First-principles data

We ran r²SCAN+SOC on the (101) surface of Nb4VGa3 (space group I4/mcm) (11.1 Å film) and found that its work function Φ is 3.98 eV.

We ran hybrid DFT (HSE06) on niobium substituting for tungsten in MoSe4W (space group P-6m2) (on 1 of 4 sublattice sites) and found that its calculated energy gap between occupied and unoccupied states is 0.000 eV.

When a neutral Y vacancy (11-fold site) in Y6RuSb2 (space group P-62m) (27-atom cell, from the pure elements) is calculated with DFT (PBEsol), the E_f is 2.01 eV.

When a neutral oxygen-site vacancy in C3O2Zr6 (space group C2/m) (33-atom supercell) is calculated with hybrid DFT (HSE06), the electronic density of states near the Fermi level (within about 0.4 eV) is 0.271 states/eV per atom.

When a neutral C-on-Cu antisite in Cu2PtC6N8H6 (space group P-3m1) (69-atom cell) is calculated with TASK, the net spin magnetic moment per cell is 0.996 μ_B and the highest spin moment of any atom is 0.540 μ_B.

When a neutral aluminum-on-tantalum antisite defect in Al4HfTa (space group F-43m) (supercell size: 24 atoms, reference: pure elements) is calculated with r²SCAN-L, the E_f is 1.46 eV.

We ran DFT (LDA) on ScBiSb2S3Te3 (space group Pm) (remark: doubtful: it includes the strain energy of another functional's geometry) and found that its excess enthalpy over a mechanical mixture of Pm Bi2Sb2S3Te3 and Pm Sc2Sb2S3Te3 is -5.209 meV atom⁻¹.

We ran HSEsol on InRhZnZr (space group F-43m) and found that its electronic density of states near the Fermi level (within about 0.4 eV) is 0.328 states/eV per atom.

We ran r²SCAN+SOC on Au2Y3Zn3 (space group Cmcm) and found that its electronic density of states near the Fermi level (within about 0.4 eV) is 0.690 states/eV per atom.

We ran WC on a (100)-oriented surface of VW (space group Cmmm) (4.6 Å thick film) and found that its electronic density of states near the Fermi level (within about 0.2 eV) is 1.851 states/eV per atom.

When a (110)-oriented surface of Al5Co2IrNi2 (space group P4mm) (8.2 Å thick film) is calculated with hybrid DFT (HSE06), the total magnetic moment per atom is 0.21 μB per atom.

When a (010) film of Ca2VO4 (about 14 Å thick (on the ordered crystal's own axes), with Sr for the outermost Ca) is calculated with DFT (PBEsol), the ionisation energy is 1.40 eV.